Computed values

1. added chlorine atom in amorphous Ta<sub>4</sub>N<sub>5</sub>, in one cell, at the highest saddle of the easiest endless path, with nearby atoms Ta 2.47, N 2.53, N 2.55, Ta 2.55, N 2.58, Ta 2.60, Ta 2.78, N 2.81, Ta 2.81, Ta 2.96 Å away, without zero-point energy: PBEsol on rescaled r2SCAN geometries (remark: not checked against measurements; an unconverged hop may be higher; for H in metallic glasses such barriers are mostly above the measured ones; a learned potential made the glass) permeation activation energy (per atom, referenced to gas-phase Cl<sub>2</sub>) 2.58 eV
2. added chlorine atom in amorphous TaN, ensemble average over cells, no zero-point contribution: RPBE on rescaled r2SCAN geometries (remark: not checked against measurements; an unconverged hop may be higher; the glass itself settled at a saddle, which makes this unsure; leaves out a cell with no converged saddle; for H in metallic glasses such barriers are mostly above the measured ones; a learned potential made the glass) permeation activation energy (per atom, referenced to gas-phase Cl<sub>2</sub>) 4.14 eV
3. added oxygen atom in amorphous W<sub>36</sub>Si<sub>14</sub>N<sub>50</sub>, in one cell, at the highest saddle of the easiest endless path, with nearby atoms Si 1.80, W 2.03, W 2.13 Å away, without zero-point energy: RPBE on rescaled r2SCAN geometries (remark: not checked against measurements; for H in metallic glasses such barriers are mostly above the measured ones; a learned potential made the glass) activation energy of permeability (per atom, from triplet-state O<sub>2</sub> gas) -0.14 eV, E<sub>a</sub>,diff 3.35 eV
4. added chlorine atom in amorphous MoN, ensemble average over cells, no zero-point contribution: r²SCAN (remark: not checked against measurements; leaves out a cell with no converged saddle; for H in metallic glasses such barriers are mostly above the measured ones; a learned potential made the glass) permeation activation energy (per atom, referenced to gas-phase Cl<sub>2</sub>) 3.25 eV
5. added oxygen atom in amorphous Ti<sub>37</sub>Al<sub>27</sub>C<sub>36</sub>, in one cell, at the highest saddle of the easiest endless path, with nearby atoms Al 1.77, Al 1.78, Ti 2.12 Å away, without zero-point energy: RPBE on rescaled r2SCAN geometries (remark: not checked against measurements; for H in metallic glasses such barriers are mostly above the measured ones; a learned potential made the glass) activation energy of permeability (per atom, from triplet-state O<sub>2</sub> gas) -2.44 eV, E<sub>a</sub>,diff 1.31 eV
6. added fluorine atom in amorphous TiSi, in one cell, at the highest saddle of the easiest endless path, with nearby atoms Ti 1.97, Si 2.22, Ti 2.33 Å away, without zero-point energy: PBEsol on rescaled r2SCAN geometries (remark: not checked against measurements; a saddle's energy may be too low, if the glass itself settled; for H in metallic glasses such barriers are mostly above the measured ones; a learned potential made the glass) permeation activation energy (per atom, referenced to gas-phase F<sub>2</sub>) -1.36 eV, E<sub>a</sub>,diff 1.64 eV
7. added oxygen atom in amorphous Ta<sub>4</sub>N, ensemble average over cells, no zero-point contribution: RPBE on rescaled r2SCAN geometries (remark: not checked against measurements; for H in metallic glasses such barriers are mostly above the measured ones; a learned potential made the glass) activation energy of permeability (per atom, from triplet-state O<sub>2</sub> gas) -1.74 eV
8. added hydrogen atom in amorphous W<sub>2</sub>N, ensemble average over cells, no zero-point contribution: PBEsol on rescaled r2SCAN geometries (remark: not checked against measurements; for H in metallic glasses such barriers are mostly above the measured ones; a learned potential made the glass) permeation activation energy (per atom, referenced to gas-phase H<sub>2</sub>) 0.55 eV